Calculated properties

crystal  symmetry  functional  remark  E_form [eV per atom]
NbPt3S8  P-3m1  BEEF-vdW  doubtful: it relaxed to a cell whose proportions differ from the given one's by over 8%  -0.45
VIr  Pm-3m  GGA-PBEsol  -  -0.20
LaAs2 (lanthanum diarsenide)  P21/m, monoclinic  LDA  doubtful: it includes the strain energy of another functional's geometry  -1.02
ordered Na0.5Li1.5BeTe2  Cm, monoclinic  HSE06  -  -0.80
SrZn2Ag3  P6/mmm  GGA-PBEsol  -  -0.22
Cu2HgO3  R-3m, rhombohedral  SevenNet-0 (machine-learned potential)  -  -0.39
LaLuScCd3  I4/mmm  r²SCAN  -  -0.33
NbMnPt2  I4/mmm, tetragonal  RPA@PBEsol  not the ground state; doubtful: it includes the strain energy of another functional's geometry  -0.64
HfTi2Ru3  P4/mmm, tetragonal  OFR2  -  -0.77
BaAs2  P21/m  AM05  -  -0.85
LiSrP  P-6m2, hexagonal  r²SCAN  -  -1.07
SrAl2Zn2Ga2  R-3m  r²SCAN  -  -0.21